DFT results

With ωB97M-V/SMD//B3LYP-D4, we obtain for the 2nd TS of Si-N scission in SiCN wet etching (etchant H3PO4, water solvent, cluster model Si(OH)3-N(CH3)SiH3) (3 further explicit waters, etchant at 1 mol/L, associative path; at this point: Si-N breaks) (remark: a structure keeps a stray imaginary mode) a Si-N Wiberg bond order (bond to the leaving group) of 0.19, an intrinsic atomic orbital charge on the central Si of 1.89 e and an intrinsic atomic orbital charge on the leaving N of -0.82 e. With ωB97M-V/SMD//B3LYP-D4, we obtain for the first transition state in the aqueous cleavage of the Si-N bond of Si(CH3)(OH)2-NHSiH3 (a cluster model of SiCN) by HF with HCl (3 further explicit waters, etchant at 1 mol/L, its parts already together, associative path; at this point: Si-F forms and H transfer) a Si-N Wiberg bond order (bond to the leaving group) of 0.47, an intrinsic atomic orbital charge on the central Si of 1.78 e, an intrinsic atomic orbital charge on the leaving N of -0.94 e and a Si-F Wiberg bond order (forming bond) of 0.18. With ωB97M-V/SMD//B3LYP-D4, we obtain for the first intermediate in the aqueous cleavage of the Si-N bond of SiH(OH)2-NHSiH3 (a cluster model of silicon nitride) by water (helped by NH3) (3 further explicit waters, etchant at 1 mol/L, associative path; at this point: adduct) a Si-N Wiberg bond order (bond to the leaving group) of 0.70, an intrinsic atomic orbital charge on the central Si of 1.57 e and an intrinsic atomic orbital charge on the leaving N of -1.17 e. Calculations on the second intermediate in the aqueous cleavage of the Si-N bond of Si(CH3)(NH2)2-NHSiH3 (a cluster model of SiCN) by HO2⁻ (keeping its O-O bond) (3 further explicit waters, etchant at 1 mol/L, associative path; at this point: adduct) with ωB97M-V/SMD//B3LYP-D4 yield a Si-N Wiberg bond order (bond to the leaving group) of 0.35, an intrinsic atomic orbital charge on the central Si of 1.64 e, an intrinsic atomic orbital charge on the leaving N of -0.97 e and a Si-O Wiberg bond order (new bond) of 0.52. Calculations on the first intermediate in the aqueous cleavage of the Si-N bond of SiF3-NHSiH3 (a cluster model of silicon nitride) by OH⁻ (4 further explicit waters, etchant at 1 mol/L, associative path; at this point: adduct) with ωB97M-V/SMD//B3LYP-D4 yield a Si-N Wiberg bond order (bond to the leaving group) of 0.72, an intrinsic atomic orbital charge on the central Si of 1.95 e, an intrinsic atomic orbital charge on the leaving N of -1.19 e and a Si-O Wiberg bond order (new bond) of 0.70. Calculations on the intermediate in the aqueous cleavage of the Si-N bond of Si(NH2)2-NH in the ring Si(NH2)2NH(SiH2NH)3 (a cluster model of silicon nitride) by OH⁻ (3 further explicit waters, etchant at 1 mol/L, associative path; at this point: adduct) with ωB97M-V/SMD//B3LYP-D4 yield a Si-N Wiberg bond order (bond to the leaving group) of 0.72, an intrinsic atomic orbital charge on the central Si of 1.68 e, an intrinsic atomic orbital charge on the leaving N of -1.17 e and a Si-O Wiberg bond order (new bond) of 0.40. Calculations on the third intermediate in the aqueous cleavage of the Si-N bond of Si(OH)2F-NHSiH3 (a cluster model of silicon nitride) by OH⁻ with N(CH3)4⁺ (3 further explicit waters, etchant at 1 mol/L, its parts already together, associative path; at this point: adduct) with ωB97M-V/SMD//B3LYP-D4 yield a Si-N Wiberg bond order (bond to the leaving group) of 0.33, an intrinsic atomic orbital charge on the central Si of 1.85 e and an intrinsic atomic orbital charge on the leaving N of -0.94 e. Calculations on the first intermediate in the aqueous cleavage of the Si-N bond of SiF2-NH in the ring SiF2NH(SiH2NH)3 (a cluster model of silicon nitride) by HF2⁻ (3 further explicit waters, etchant at 1 mol/L, associative path; at this point: adduct) with ωB97M-V/SMD//B3LYP-D4 yield a Si-N Wiberg bond order (bond to the leaving group) of 0.75, an intrinsic atomic orbital charge on the central Si of 1.91 e and an intrinsic atomic orbital charge on the leaving N of -1.19 e. With ωB97M-V/SMD//B3LYP-D4, we obtain for the Si(CH3)(NH2)2-NHSiH3 cluster model of SiCN at the second transition state of silicon–nitrogen bond scission by H2PO4⁻ in aqueous medium (3 further explicit waters, etchant at 1 mol/L, associative path; at this point: H transfer) a Si-N Wiberg bond order (bond to the leaving group) of 0.54, an intrinsic atomic orbital charge on the central Si of 1.66 e and an intrinsic atomic orbital charge on the leaving N of -1.09 e. Calculations on the second transition state in the aqueous cleavage of the Si-N bond of Si(NHSiH3)2(OH)-NHSiH3 (a cluster model of silicon nitride) by water (helped by acetic acid) (3 further explicit waters, etchant at 1 mol/L, associative path; at this point: Si-N breaks) with ωB97M-V/SMD//B3LYP-D4 yield a Si-N Wiberg bond order (bond to the leaving group) of 0.20, an intrinsic atomic orbital charge on the central Si of 1.78 e and an intrinsic atomic orbital charge on the leaving N of -0.98 e. With ωB97M-V/SMD//B3LYP-D4, we obtain for the first intermediate on the HF2⁻ route, with NH4⁺, for aqueous cleavage of the Si–N bond of Si(CH3)(NH2)2–NHSiH3 (cluster model of SiCN) (3 further explicit waters, etchant at 1 mol/L, its parts already together, associative path; at this point: adduct) a Si-N Wiberg bond order (bond to the leaving group) of 0.76, an intrinsic atomic orbital charge on the central Si of 1.71 e, an intrinsic atomic orbital charge on the leaving N of -1.18 e and a Si-F Wiberg bond order (new bond) of 0.46. Calculations on the fifth intermediate in the aqueous cleavage of the Si-N bond of Si(NHSiH3)(NH2)2-NH2 (a cluster model of silicon nitride) by HF with HCl (3 further explicit waters, etchant at 1 mol/L, its parts already together, associative path; at this point: adduct) with ωB97M-V/SMD//B3LYP-D4 yield a Si-N Wiberg bond order (bond to the leaving group) of 0.49, an intrinsic atomic orbital charge on the central Si of 1.76 e, an intrinsic atomic orbital charge on the leaving N of -0.78 e and a Si-O Wiberg bond order (new bond) of 0.75. With ωB97M-V/SMD//B3LYP-D4, we obtain for the fifth transition state in the aqueous cleavage of the Si-N bond of Si(NH2)F2-N(SiH3)2 (a cluster model of silicon nitride) by water (helped by NH3) (3 further explicit waters, etchant at 1 mol/L, associative path; at this point: H transfer) a Si-N Wiberg bond order (bond to the leaving group) of 0.59, an intrinsic atomic orbital charge on the central Si of 1.84 e and an intrinsic atomic orbital charge on the leaving N of -1.32 e. With ωB97M-V/SMD//B3LYP-D4, we obtain for the fourth transition state in the aqueous cleavage of the Si-N bond of SiF3-NHSiF3 (a cluster model of silicon nitride) by HF (3 further explicit waters, etchant at 1 mol/L, associative path; at this point: Si-N breaks and H transfer) a Si-N Wiberg bond order (bond to the leaving group) of 0.04, an intrinsic atomic orbital charge on the central Si of 2.05 e and an intrinsic atomic orbital charge on the leaving N of -1.05 e. With ωB97M-V/SMD//B3LYP-D4, we obtain for the second intermediate in the aqueous cleavage of the Si-N bond of Si(NHSiH3)(NH2)2-NHSiH3 (a cluster model of silicon nitride) by HF with H3PO4 (3 further explicit waters, etchant at 1 mol/L, its parts already together, associative path; at this point: adduct) a Si-N Wiberg bond order (bond to the leaving group) of 0.64, an intrinsic atomic orbital charge on the central Si of 1.75 e and an intrinsic atomic orbital charge on the leaving N of -1.16 e. Calculations on the first-formed intermediate en route to Si-N bond rupture when H3PO4 attacks SiF3-N(SiH3)2 (a cluster representing silicon nitride) in water (2 further explicit waters, etchant at 1 mol/L, associative path; at this point: adduct) with ωB97M-V/SMD//B3LYP-D4 yield a Si-N Wiberg bond order (bond to the leaving group) of 0.76, an intrinsic atomic orbital charge on the central Si of 1.98 e, an intrinsic atomic orbital charge on the leaving N of -1.33 e and a Si-O Wiberg bond order (new bond) of 0.54.